## rhombohedral MgMnO2 (magnesium manganese oxide) in R-3m
r2SCAN+U results
formation energy from the elements: -2.5 eV atom⁻¹